formula, space group, case, functional, remark, formation energy [eV]
2H-WS2, P63/mmc, "neutral S vacancy, 24-atom cell, S-rich", PW91, doubtful: it includes the strain energy of another functional's geometry, 2.89
InGaAl₄N₆, No. 8, "neutral copper at an interstitial site (Cuᵢ), 36-atom supercell, referenced to the pure elements", PBEsol, -, 5.53
ordered In₀.₂₅Al₀.₇₅P, No. 121, "neutral antisite indium on the aluminum sublattice (InAl) (site 2 of 2), 32-atom supercell, referenced to the pure elements", PBEsol, -, 0.90
NbTi3O8, Cmmm, "neutral Ti vacancy (site 2 of 2), 24-atom cell, from the pure elements", r2SCAN, -, 10.08
Hf₃SSe₅, No. 156, "neutral hydrogen at an interstitial site (Hᵢ), 36-atom supercell, referenced to the pure elements", PBE+D3(BJ), -, 0.80
hexagonal close-packed rhenium, -, "neutral monovacancy (VRe), 48-atom supercell, referenced to the pure elements", PET-OMAD-S (machine-learned potential), -, 3.44
Mg₅Cd, No. 12, "neutral interstitial cadmium (Cdᵢ), 36-atom supercell, Mg-rich conditions", PBE, -, 1.84
Hf₂TiVO₈, No. 1, "neutral missing oxygen atom (Va_O) (next to 2 Hf and 1 V), 36-atom supercell, referenced to the pure elements", r²SCAN+D3(BJ), doubtful: it includes the strain energy of another functional's geometry, 5.90
nickel monosilicide, No. 59, "neutral missing silicon atom (VSi), 32-atom supercell, Ni-rich conditions", PBEsol, -, 0.39
ordered Ge₀.₂₅Si₀.₇₅, No. 166, "neutral missing silicon atom (VSi) (next to 4 Si), 32-atom supercell, Ge-rich conditions", PBE, -, 3.10
strontium digallide, No. 191, "neutral missing gallium atom (VGa), 24-atom supercell, Sr-rich conditions", PBEsol, -, 0.81
Ti₅Si₃C, No. 193, "neutral antisite silicon on the carbon sublattice (SiC), 36-atom supercell, referenced to the pure elements", PBEsol, -, 1.49
NbMoS4, P-6m2, "neutral Nb-on-Mo antisite, 24-atom cell, from the pure elements", SCAN, doubtful: it includes the strain energy of another functional's geometry, -0.53
rock-salt HfN, Fm-3m, "neutral N interstitial, 32-atom cell, N-rich", SevenNet-0 (machine-learned potential), -, 1.52
ordered Hf₀.₆Zr₀.₄N, No. 71, "neutral missing nitrogen atom (VN) (site 2 of 3), 30-atom supercell, referenced to the pure elements", PBEsol, -, 3.54
Zn3GeO4, R3m, "neutral Ge vacancy, 32-atom cell, from the pure elements", LDA, doubtful: it includes the strain energy of another functional's geometry, 0.54
PtAgCu3, R3m, "neutral Pt vacancy, 35-atom cell, from the pure elements", r²SCAN+SOC, doubtful: it includes the strain energy of another functional's geometry, 1.84
Ag2ReTcO8, I-4, "neutral Ag vacancy (site 1 of 2), 24-atom cell, from the pure elements", PBE, -, 1.29
manganese monosulfide, No. 119, "neutral interstitial sulfur (Sᵢ), 32-atom supercell, Mn-rich conditions", r²SCAN+rVV10, doubtful: it includes the strain energy of another functional's geometry, 4.39
LiGeNbO₅, No. 62, "neutral missing oxygen atom (VO) (site 1 of 4), 32-atom supercell, referenced to the pure elements", MACE-MPA-0+D3(BJ) (machine-learned potential), -, 3.78
ordered ScGa₀.₅Al₀.₅S₃, No. 146, "neutral missing sulfur atom (VS) (site 2 of 2), 30-atom supercell, referenced to the pure elements", PBEsol, -, 2.30
tetragonal BaTiO3, P4mm, "neutral O vacancy (next to 1 Ti), 30-atom cell, from the pure elements", PBE, -, 5.30
In4PAs2Sb, Pmm2, "neutral P-on-Sb antisite, 32-atom cell, from the pure elements", r²SCAN+D3(BJ)-ATM, doubtful: it includes the strain energy of another functional's geometry, 0.01
ordered In₀.₂₅Ga₀.₅Al₀.₂₅Sb, No. 1, "neutral antisite gallium on the aluminum sublattice (GaAl), 32-atom supercell, referenced to the pure elements", PBEsol, -, -0.02